DFT results

We ran SCAN on cubic SrVO₃ (remark: doubtful) and found that its net spin moment is 0.2 μ_B/atom.
We ran r²SCAN on ScGaN₂ in P4/mmm and found that its elastic stiffness c44 is 172.6 GPa.
When ZnO (P63mc) is measured, the band gap is 3.37 eV (wurtzite, bulk). When wurtzite ZnO in P63mc is calculated with LDA, the calculated Eg^dir is 0.731 eV.
When omeiite (OsAs2) in Pnnm (+1.5% biaxial strain in the (010) plane, other dimensions held) is calculated with LDA, the frequency of the lowest Γ-point optical mode (negative values denote imaginary frequencies) is 126.3 cm⁻¹.
When WSiC₂ in P6₃mc is calculated with r²SCAN, the mean density of states in a window of roughly ±0.2 eV centred on EF is 0.335 states/eV per atom.
We ran MACE-MPA-0 (machine-learned potential) on MgCd₃S₄ in R3m (+1.6% uniaxial strain parallel to [0001]) and found that its total energy per atom referenced to zero strain is 1.313 meV per atom and its σ_uniaxial (tensile > 0) is 1.049 GPa.
We ran PBEsol+D3 on aluminum chloride in C2/m ((001) biaxial strain, ε = -1%) and found that its calculated Eg^dir is 5.035 eV.
We ran GGA-PBEsol on Ta5VC3N3 in Imm2 and found that its V/N is 11 Å³/atom.